We ran TASK on r2SCAN geometries on Zn-substituted Si (Fd-3m, dopant site fraction 3.12%, dopant density 1.5×10²¹ cm⁻³) (neutral dopants in a periodic supercell, undoped r2SCAN lattice parameters, without SOC) (remark: not checked against measurements) and found that its dopant-induced energy shift of the lowest-lying state split from the valence-band edge is -0.799 eV, its spectral weight of the lowest VBM-derived level is 19 %, its shift caused by doping in the second lowest of the levels split from the top of the valence band is 0.489 eV and its weight of the second-lowest split VBM level in the spectral function is 78 %.
We ran TASK on r2SCAN geometries on heavily doped SiGe (F-43m) with 1.56% substitution of Ge by Zn ([Zn] = 3.7×10²⁰ cm⁻³) (ordered alloy, neutral dopants in a periodic supercell, undoped r2SCAN lattice parameters, without SOC) (remark: not checked against measurements) and found that its dopant-induced energy shift of the lowest-lying state split from the valence-band edge is -0.441 eV, its spectral weight of the lowest VBM-derived level is 18 %, its shift caused by doping in the second lowest of the levels split from the top of the valence band is 0.191 eV and its weight of the second-lowest split VBM level in the spectral function is 81 %.
We ran TASK on r2SCAN geometries on 4H-SiC (P63mc) with a substitutional Be concentration of 3.0×10²¹/cm³ (6.25% of C lattice sites) (charge-neutral periodic doping, quasicubic site bonded to 4 silicon atoms, cell fixed to the undoped r2SCAN lattice, dopant site symmetry 3m, no spin-orbit interaction) (remark: not checked against measurements; another form is close in energy, and other methods may prefer it; the valence band edge is ill-defined) and found that its dopant-induced shift ΔE of the lowest-lying sublevel of the majority-spin valence-band edge is -0.160 eV, its spectral weight carried by the lowest level split from the top of the valence band, for majority spin is 66 %, its doping-induced valence-band-edge shift ΔE_v for the second-lowest split component (majority spin) is 2.258 eV and its 2nd-lowest E_v sublevel spectral weight (majority spin) is 22 %.
We ran LAK on r2SCAN geometries on P63mc GaN containing 1.2×10²¹ cm⁻³ of P_N substitutional defects (2.78% of N sites) (neutral dopants in a periodic supercell, undoped r2SCAN lattice parameters, without SOC) (remark: not checked against measurements) and found that its dopant-induced energy shift of the lowest-lying state split from the valence-band edge is -0.241 eV, its spectral weight of the lowest VBM-derived level is 41 %, its shift caused by doping in the second lowest of the levels split from the top of the valence band is 0.299 eV and its weight of the second-lowest split VBM level in the spectral function is 55 %.
When O-substituted Ge (Fd-3m, dopant site fraction 3.12%, dopant density 1.4×10²¹ cm⁻³) (periodic array of neutral dopants, at the undoped r2SCAN lattice, site symmetry mm2, no spin-orbit coupling, conduction band edge taken at L) is calculated with HSE06 on r2SCAN geometries (remark: not checked against measurements; the host is distorted throughout the cell; another form is close in energy, and other methods may prefer it; its carriers are neither clearly free nor bound; the valence band edge is ill-defined), the dopant-induced energy shift of the lowest-lying state split from the valence-band edge is -0.463 eV, the spectral weight of the lowest VBM-derived level is 13 %, the shift caused by doping in the second lowest of the levels split from the top of the valence band is -0.381 eV, the weight of the second-lowest split VBM level in the spectral function is 25 %, the shift on doping of the third-lowest level of the split valence band edge is 0.044 eV and the spectral weight of the third-lowest level into which the valence band edge splits is 25 %.
We ran LAK on r2SCAN geometries on Si_Zn-doped MgZnO2 (Pmc2_1, 3.12% of Zn sites, 6.6×10^20 cm^-3) (ordered alloy, neutral dopants in a periodic supercell, undoped r2SCAN lattice parameters, without SOC) (remark: not checked against measurements) and found that its dopant-induced energy shift of the lowest-lying state split from the valence-band edge is -0.137 eV, its spectral weight of the lowest VBM-derived level is 8 %, its shift caused by doping in the second lowest of the levels split from the top of the valence band is -0.068 eV, its weight of the second-lowest split VBM level in the spectral function is 26 %, its shift on doping of the third-lowest level of the split valence band edge is 0.076 eV and its spectral weight of the third-lowest level into which the valence band edge splits is 55 %.
We ran TASK on r2SCAN geometries on Br-substituted In2O3 (Ia-3, 1.04% of O atoms replaced, dopant density 4.8×10²⁰ cm⁻³) (neutral dopants in a periodic supercell, undoped r2SCAN lattice parameters, without SOC) (remark: not checked against measurements) and found that its dopant-induced energy shift of the lowest-lying state split from the valence-band edge is -0.026 eV, its spectral weight of the lowest VBM-derived level is 84 %, its shift caused by doping in the second lowest of the levels split from the top of the valence band is 0.049 eV and its weight of the second-lowest split VBM level in the spectral function is 13 %.
We ran r2SCAN on r2SCAN+rVV10 geometries on 2H-MoS2 (P63/mmc) with Ti on 2% of the Mo sites (3.7×10²⁰ cm⁻³) (bulk layered crystal, periodic array of neutral dopants, at the undoped r2SCAN+rVV10 lattice, no spin-orbit coupling) (remark: not checked against measurements; its carriers just fill a band of the ordered array, and might be free in a random alloy) and found that its dopant-induced energy shift of the lowest-lying state split from the valence-band edge is -0.434 eV, its spectral weight of the lowest VBM-derived level is 12 %, its shift caused by doping in the second lowest of the levels split from the top of the valence band is 0.098 eV and its weight of the second-lowest split VBM level in the spectral function is 87 %.
We ran TASK on r2SCAN geometries on InGaZnO4 (R3m) with Mn on 11.1% of the Zn sites (1.4×10²¹ cm⁻³) (crystal with Ga and Zn in separate layers, periodic array of neutral dopants, at the undoped r2SCAN lattice, no spin-orbit coupling) (remark: not checked against measurements; the valence band edge is ill-defined) and found that its dopant-induced shift ΔE of the lowest-lying sublevel of the majority-spin valence-band edge is -0.220 eV, its spectral weight carried by the lowest level split from the top of the valence band, for majority spin is 58 %, its doping-induced valence-band-edge shift ΔE_v for the second-lowest split component (majority spin) is 1.116 eV and its 2nd-lowest E_v sublevel spectral weight (majority spin) is 32 %.
When Cl-doped InAs (F-43m, 6.25% of As sites substituted, 1.1×10²¹ cm⁻³) (periodic array of neutral dopants, at the undoped r2SCAN+rVV10 lattice, site symmetry mm2, no spin-orbit coupling) is calculated with LAK on r2SCAN geometries (remark: not checked against measurements; the host is distorted throughout the cell), the dopant-induced energy shift of the lowest-lying state split from the valence-band edge is -0.200 eV, the spectral weight of the lowest VBM-derived level is 51 %, the shift caused by doping in the second lowest of the levels split from the top of the valence band is 0.053 eV and the weight of the second-lowest split VBM level in the spectral function is 27 %.
We ran TASK on r2SCAN geometries on GaN (space group P63mc) with 1.39% As occupancy of the N sites (6.1×10²⁰ As atoms per cm³) (neutral dopants in a periodic supercell, undoped r2SCAN lattice parameters, without SOC) (remark: not checked against measurements) and found that its dopant-induced energy shift of the lowest-lying state split from the valence-band edge is -0.120 eV, its spectral weight of the lowest VBM-derived level is 53 %, its shift caused by doping in the second lowest of the levels split from the top of the valence band is 0.290 eV and its weight of the second-lowest split VBM level in the spectral function is 41 %.
When ZnO (P63mc) with Ta on 6.25% of the Zn sites (2.6×10²¹ cm⁻³) (periodic array of neutral dopants, at the undoped r2SCAN lattice, site symmetry 1, no spin-orbit coupling) is calculated with HSE06 on r2SCAN geometries (remark: not checked against measurements; the host is distorted throughout the cell; another form is close in energy, and other methods may prefer it; its carriers are neither clearly free nor bound), the dopant-induced energy shift of the lowest-lying state split from the valence-band edge is -0.613 eV, the spectral weight of the lowest VBM-derived level is 7 %, the shift caused by doping in the second lowest of the levels split from the top of the valence band is -0.053 eV and the weight of the second-lowest split VBM level in the spectral function is 52 %.